Simulation summary

compound  symmetry  system  theory  remark  magneto-crystalline anisotropy energy per atom (positive values indicate an easy axis) [meV/atom]  Ku [MJ/m³]  expt.
YMn2PbSi  I4mm  -  PBEsol  not the ground state; doubtful  0.378  3.374  -
trigonal CoPt  P3̄m1  (0001) biaxial strain, ε = +1%  LDA  doubtful  -0.013  -0.153  unstrained CoPt (L1_0 (CuAu I type), ordered, P4/mmm): magnetic anisotropy constant = 5 MJ/m³
tetragonal ScMnPt₂  P4/mmm  -3.6% biaxial strain parallel to (001), zero out-of-plane strain  PBEsol  doubtful  0.544  6.103  -
Fe4PtNi  P6/mmm  +2% biaxial strain in the (0001) plane  PBEsol  doubtful  -0.233  -3.154  -
tetragonal W₂FeB₂  P4/mbm  +1.5% strain along the [001] axis, no transverse cell relaxation  PBEsol  doubtful  0.105  1.607  -